Relaxed structures from a DFT study of Be on Al's site next to Hf on Al's site in AlN (P63mc)

They can include metastable forms, forms that only their symmetry keeps from distorting, and reference structures, such as a clean host or a free molecule. Many lattices were held, and may come from another functional. Learned potentials proposed many of the starting structures, and made any amorphous part.

A supercell with the defect (34 Al, 1 Be, 1 Hf and 36 N atoms, charge +1, net moment 1 μB), relaxed in r2SCAN:
72
Lattice="-7.7678 -2.6908 -4.9789 7.7678 2.6908 -4.9789 4.6607 -8.0725 4.9789" pbc="T T T"
N -1.58 -0.891 -8.082
N 1.547 -0.896 -7.976
Al -0.058 -1.823 -7.524
N -1.578 -4.511 -5.576
N 1.544 -4.456 -5.567
N 4.675 -4.504 -5.578
N 3.207 -1.855 -5.612
N -3.076 -1.759 -5.575
N -0.201 -1.836 -5.619
N 4.644 0.891 -5.562
Be -1.633 -0.902 -5.415
Hf 1.497 -0.897 -5.056
Al 1.548 -6.257 -4.978
Al 4.663 -6.28 -4.977
Al -0.058 -3.613 -4.984
Al 3.134 -3.632 -4.976
Al -3.084 -3.55 -4.989
Al 4.713 -0.904 -4.973
Al 6.203 1.802 -4.99
N -4.66 -6.294 -3.089
N -1.555 -6.278 -3.085
N 1.552 -6.277 -3.084
N 4.639 -6.27 -3.09
N 7.774 -6.266 -3.092
N -3.095 -3.583 -3.092
N 0.006 -3.588 -3.082
N 3.106 -3.579 -3.08
N 6.21 -3.596 -3.086
N 4.659 -0.9 -3.08
N 7.762 -0.92 -3.086
N 1.552 -0.897 -3.003
N -1.547 -0.899 -2.818
Al -3.101 -7.174 -2.495
Al -0.002 -7.167 -2.489
Al 3.098 -7.179 -2.492
Al 6.206 -7.121 -2.543
Al -4.623 -4.512 -2.538
Al -1.549 -4.491 -2.493
Al 1.559 -4.494 -2.491
Al 4.658 -4.482 -2.49
Al 7.771 -4.473 -2.495
Al -3.156 -1.818 -2.486
Al 6.21 -1.811 -2.489
Al 9.318 -1.793 -2.493
Al 4.645 0.897 -2.494
Al 0.026 -1.843 -2.418
Al 3.135 -1.806 -2.448
N -1.543 -9.869 -0.554
N 3.111 -7.263 -0.583
N 0.002 -7.174 -0.598
N 6.209 -7.031 -0.641
N -1.532 -4.493 -0.597
N 1.568 -4.505 -0.595
N 4.641 -4.481 -0.596
N 7.775 -4.454 -0.597
N 10.871 -4.473 -0.59
N 3.109 -1.779 -0.556
N 0.012 -1.806 -0.534
Al 0.038 -8.955 -0.007
Al -1.545 -6.288 -0.005
Al 1.57 -6.317 -0.01
Al 4.604 -6.258 -0.006
Al 7.786 -6.219 0.006
Al 0.018 -3.624 0.006
Al 3.103 -3.588 -0.003
Al 6.199 -3.597 -0.004
Al 1.563 -0.891 0.037
N 1.554 -6.272 1.892
N 4.665 -6.279 1.893
N 7.753 -6.276 1.897
Al 3.104 -7.12 2.492
Al 6.211 -7.146 2.535

A supercell with the defect (34 Al, 1 Be, 1 Hf and 36 N atoms, charge +1, net moment 1 μB), relaxed in HSE06:
72
Lattice="-7.7678 -2.6908 -4.9789 7.7678 2.6908 -4.9789 4.6607 -8.0725 4.9789" pbc="T T T"
N -1.58 -0.891 -8.08
N 1.547 -0.896 -7.976
Al -0.057 -1.823 -7.525
N -1.578 -4.511 -5.576
N 1.544 -4.456 -5.567
N 4.675 -4.503 -5.578
N 3.203 -1.852 -5.61
N -3.074 -1.758 -5.575
N -0.2 -1.832 -5.616
N 4.644 0.891 -5.561
Be -1.631 -0.902 -5.43
Hf 1.496 -0.897 -5.056
Al 1.549 -6.257 -4.978
Al 4.663 -6.28 -4.977
Al -0.059 -3.613 -4.985
Al 3.134 -3.632 -4.976
Al -3.083 -3.549 -4.991
Al 4.713 -0.904 -4.972
Al 6.203 1.802 -4.988
N -4.66 -6.294 -3.088
N -1.555 -6.279 -3.085
N 1.552 -6.278 -3.083
N 4.639 -6.27 -3.089
N 7.775 -6.266 -3.092
N -3.095 -3.584 -3.092
N 0.006 -3.588 -3.083
N 3.106 -3.579 -3.08
N 6.21 -3.596 -3.085
N 4.659 -0.901 -3.079
N 7.762 -0.92 -3.086
N 1.551 -0.897 -3.008
N -1.547 -0.9 -2.813
Al -3.101 -7.174 -2.496
Al -0.002 -7.167 -2.489
Al 3.098 -7.178 -2.492
Al 6.206 -7.121 -2.544
Al -4.623 -4.512 -2.538
Al -1.549 -4.491 -2.493
Al 1.56 -4.495 -2.491
Al 4.658 -4.482 -2.491
Al 7.771 -4.473 -2.495
Al -3.16 -1.821 -2.483
Al 6.21 -1.811 -2.49
Al 9.318 -1.792 -2.493
Al 4.644 0.897 -2.494
Al 0.031 -1.846 -2.416
Al 3.136 -1.806 -2.448
N -1.543 -9.869 -0.554
N 3.111 -7.266 -0.583
N 0.002 -7.174 -0.598
N 6.209 -7.035 -0.639
N -1.532 -4.493 -0.597
N 1.569 -4.505 -0.595
N 4.641 -4.481 -0.596
N 7.775 -4.454 -0.597
N 10.871 -4.473 -0.589
N 3.109 -1.778 -0.556
N 0.012 -1.805 -0.533
Al 0.039 -8.956 -0.009
Al -1.545 -6.288 -0.005
Al 1.571 -6.318 -0.011
Al 4.603 -6.259 -0.008
Al 7.786 -6.219 0.006
Al 0.019 -3.624 0.006
Al 3.103 -3.588 -0.003
Al 6.199 -3.597 -0.004
Al 1.563 -0.891 0.038
N 1.555 -6.272 1.891
N 4.665 -6.279 1.893
N 7.753 -6.276 1.898
Al 3.103 -7.115 2.495
Al 6.211 -7.145 2.535

A supercell with the defect (34 Al, 1 Be, 1 Hf and 36 N atoms, charge +1, net moment 1 μB), relaxed in PBEsol:
72
Lattice="-7.7678 -2.6908 -4.9789 7.7678 2.6908 -4.9789 4.6607 -8.0725 4.9789" pbc="T T T"
N -1.579 -0.891 -8.09
N 1.544 -0.897 -7.974
Al -0.062 -1.82 -7.518
N -1.578 -4.512 -5.577
N 1.544 -4.456 -5.567
N 4.675 -4.504 -5.576
N 3.204 -1.853 -5.609
N -3.071 -1.757 -5.559
N -0.205 -1.832 -5.607
N 4.645 0.891 -5.57
Be -1.627 -0.902 -5.339
Hf 1.498 -0.897 -5.056
Al 1.55 -6.258 -4.981
Al 4.662 -6.282 -4.98
Al -3.084 -3.552 -4.988
Al -0.056 -3.614 -4.983
Al 3.133 -3.632 -4.975
Al 4.712 -0.902 -4.974
Al 6.204 1.801 -5
N -4.661 -6.294 -3.088
N -1.555 -6.28 -3.084
N 1.555 -6.279 -3.083
N 4.636 -6.273 -3.088
N 7.771 -6.264 -3.091
N -3.095 -3.586 -3.091
N 0.006 -3.591 -3.082
N 3.106 -3.578 -3.079
N 6.209 -3.596 -3.085
N 4.659 -0.897 -3.077
N 7.762 -0.918 -3.085
N 1.554 -0.895 -3.01
N -1.549 -0.898 -2.87
Al -3.102 -7.175 -2.495
Al -0.001 -7.168 -2.49
Al 3.098 -7.188 -2.484
Al 6.205 -7.123 -2.543
Al -4.625 -4.511 -2.538
Al -1.55 -4.491 -2.493
Al 1.56 -4.493 -2.492
Al 4.657 -4.483 -2.492
Al 7.77 -4.473 -2.495
Al -3.147 -1.813 -2.502
Al 6.21 -1.81 -2.49
Al 9.318 -1.792 -2.493
Al 4.654 0.902 -2.485
Al 0.015 -1.837 -2.436
Al 3.134 -1.803 -2.45
N -1.542 -9.87 -0.553
N 3.111 -7.269 -0.567
N 0.001 -7.173 -0.598
N 6.21 -7.033 -0.639
N -1.532 -4.493 -0.597
N 1.569 -4.506 -0.595
N 4.641 -4.481 -0.597
N 7.775 -4.454 -0.595
N 10.871 -4.474 -0.599
N 3.108 -1.778 -0.555
N 0.012 -1.806 -0.543
Al 0.035 -8.954 -0.006
Al -1.546 -6.288 -0.005
Al 1.568 -6.315 -0.009
Al 4.606 -6.258 -0.004
Al 7.789 -6.221 0.005
Al 0.019 -3.622 0.003
Al 3.103 -3.588 -0.004
Al 6.199 -3.599 -0.004
Al 1.56 -0.892 0.038
N 1.551 -6.27 1.892
N 4.668 -6.278 1.893
N 7.758 -6.277 1.899
Al 3.103 -7.13 2.474
Al 6.212 -7.146 2.532

A supercell with the defect (34 Al, 1 Be, 1 Hf and 36 N atoms, charge +1, net moment 1 μB), relaxed in RPBE:
72
Lattice="-7.7678 -2.6908 -4.9789 7.7678 2.6908 -4.9789 4.6607 -8.0725 4.9789" pbc="T T T"
N -1.581 -0.89 -8.088
N 1.544 -0.898 -7.973
Al -0.063 -1.821 -7.519
N -1.579 -4.513 -5.577
N 1.544 -4.455 -5.566
N 4.676 -4.505 -5.577
N 3.21 -1.855 -5.611
N -3.072 -1.756 -5.559
N -0.213 -1.835 -5.607
N 4.645 0.891 -5.571
Be -1.63 -0.903 -5.353
Hf 1.496 -0.897 -5.055
Al 1.551 -6.257 -4.981
Al 4.661 -6.282 -4.98
Al -3.084 -3.551 -4.989
Al -0.058 -3.616 -4.983
Al 3.135 -3.632 -4.976
Al 4.714 -0.901 -4.974
Al 6.203 1.802 -4.998
N -4.661 -6.295 -3.088
N -1.555 -6.28 -3.084
N 1.555 -6.279 -3.082
N 4.634 -6.272 -3.088
N 7.773 -6.263 -3.092
N -3.094 -3.586 -3.092
N 0.006 -3.591 -3.083
N 3.106 -3.577 -3.079
N 6.209 -3.596 -3.086
N 4.659 -0.896 -3.077
N 7.762 -0.919 -3.085
N 1.554 -0.895 -3
N -1.548 -0.899 -2.872
Al -3.101 -7.175 -2.495
Al -0.001 -7.168 -2.491
Al 3.098 -7.187 -2.483
Al 6.206 -7.121 -2.546
Al -4.623 -4.511 -2.54
Al -1.549 -4.492 -2.494
Al 1.56 -4.493 -2.492
Al 4.656 -4.483 -2.492
Al 7.77 -4.472 -2.495
Al -3.148 -1.814 -2.502
Al 6.21 -1.811 -2.491
Al 9.319 -1.793 -2.492
Al 4.652 0.901 -2.484
Al 0.017 -1.839 -2.431
Al 3.135 -1.804 -2.447
N -1.542 -9.87 -0.551
N 3.112 -7.272 -0.565
N 0.002 -7.173 -0.599
N 6.21 -7.025 -0.641
N -1.531 -4.493 -0.597
N 1.57 -4.506 -0.596
N 4.64 -4.48 -0.597
N 7.776 -4.452 -0.596
N 10.871 -4.475 -0.6
N 3.108 -1.777 -0.552
N 0.011 -1.806 -0.54
Al 0.035 -8.954 -0.007
Al -1.545 -6.288 -0.006
Al 1.569 -6.316 -0.009
Al 4.605 -6.256 -0.005
Al 7.79 -6.219 0.004
Al 0.019 -3.623 0.004
Al 3.103 -3.588 -0.003
Al 6.199 -3.599 -0.004
Al 1.56 -0.892 0.039
N 1.552 -6.27 1.891
N 4.669 -6.279 1.893
N 7.757 -6.278 1.899
Al 3.103 -7.129 2.474
Al 6.213 -7.145 2.536
